{"formula": "Ag2HgSSnTe3 (1 1 -1)", "sg": "Cm", "case": "outermost layer Te, subsurface Sn, from the bulk band edges", "xc": "HSE06", "ionization potential [eV]": 5.40}
{"formula": "weberite-type Gd3NbO7 (0 1 1)", "sg": "C2221", "case": "outermost layer O, subsurface O and O, from the bulk band edges", "xc": "r²SCAN", "ionization potential [eV]": 6.28}
{"formula": "Br6DyLiRb2 (1 1 0)", "sg": "Fm-3m", "case": "outermost layer a half layer of Br, subsurface Rb2LiDyBr2, from the bulk band edges", "xc": "HSE06", "remark": "4f levels left out", "ionization potential [eV]": 7.76}
{"formula": "wurtzite CdTe (10-10)", "sg": "P63mc", "case": "outermost layer CdTe, subsurface CdTe, from the bulk band edges", "xc": "HSE06", "ionization potential [eV]": 5.77, "observed": "CdTe (phase not stated): ionisation energy 5.78 eV (p-type, quoted as hole affinity)"}
{"formula": "BiGaF6", "sg": "R-3", "case": "(11-20) surface, ending in F over 2 F, from the bulk band edges", "xc": "r²SCAN", "ionization potential [eV]": 8.81}
{"formula": "Co5Sb5V4 (1 2 0)", "sg": "I-4", "case": "outermost layer Co5Sb5V4, subsurface Co5Sb5V4, from the bulk band edges", "xc": "r²SCAN", "ionization potential [eV]": 4.79}
{"formula": "CaCuO12P4 (1 1 -1)", "sg": "C2/c", "case": "outermost layer O (out of PO), subsurface a half layer of P, 3 O, P (out of PO) and O, from the bulk band edges", "xc": "r²SCAN", "ionization potential [eV]": 8.19}
{"formula": "Ba4PtTi2O10", "sg": "Cmce", "case": "(010) surface, ending in BaO over Ti, from the bulk band edges", "xc": "HSE06", "ionization potential [eV]": 4.11}